We ran DFT-r2SCAN on the point defect V_C^{×} in Si3CGe2 [Cm] (36-atom supercell, referenced to the pure elements) and found that its defect formation enthalpy ΔH_f is 1.15 eV.
We ran DFT-PBEsol on the point defect V_N^{×} (next to 3 Nb and 2 Ta) in ordered Ta0.5Nb0.5N [P321] (36-atom supercell, referenced to the pure elements) and found that its defect formation enthalpy ΔH_f is 3.49 eV.
We ran PET-MAD-S 1.6 (machine-learned potential) on the point defect Sn_Pt^{×} (site 1 of 2) in a sheet of SnPt3S8 (36-atom supercell, referenced to the pure elements) and found that its defect formation enthalpy ΔH_f is -0.23 eV.
When the point defect V_Te^{×} (next to 4 Sc) in SrSc2Te4 [P2_1/m] (28-atom supercell, referenced to the pure elements) is calculated with r2SCAN+rVV10 (remark: doubtful: it includes the strain energy of another functional's geometry), the defect formation enthalpy ΔH_f is 3.83 eV.
We ran r2SCAN+D3(BJ)-ATM on the point defect H_i^{×} in Hf6O [P-31m] (hafnium-rich, 28 atoms/cell) and found that its defect formation enthalpy ΔH_f is -0.44 eV.
We ran DFT-r2SCAN on a neutral O vacancy (site 2 of 4) in La3TiAl2O9 [Cmmm] (30-atom cell, from the pure elements) and found that its defect formation enthalpy ΔH_f is 6.19 eV.
When the point defect O_i^{×} in Pt3Ag [C2/m] (silver-rich, 36 atoms/cell) is calculated with r2SCAN+D3(BJ) (remark: doubtful: it includes the strain energy of another functional's geometry), the defect formation enthalpy ΔH_f is 1.26 eV.
We ran PET-OMat-S (machine-learned potential) on the point defect V_Co^{×} (site 6 of 7) in Co13Ni3 [Amm2] (nickel-rich, 32 atoms/cell) and found that its defect formation enthalpy ΔH_f is 1.69 eV.
We ran PET-MAD-S 1.6 (machine-learned potential) on a neutral Ir vacancy in La8Ir3PdAu4 [R-3m] (32-atom cell, from the pure elements) and found that its defect formation enthalpy ΔH_f is 1.48 eV.
When the point defect V_La^{×} (next to 4 Pd and 8 Si) in La2PdSi3 [Fmmm] (24-atom supercell, referenced to the pure elements) is calculated with DFT-r2SCAN, the defect formation enthalpy ΔH_f is 4.16 eV.
We ran rVV10 on the point defect V_Se^{×} (site 1 of 3) in ordered InSe0.75S0.25 [Pm] (32-atom supercell, referenced to the pure elements) and found that its defect formation enthalpy ΔH_f is 2.02 eV.
We ran DFT-PBEsol on the point defect Va_V^{×} in VNbO4 [C2/c] (24-atom supercell, referenced to the pure elements) and found that its defect formation enthalpy ΔH_f is 2.88 eV.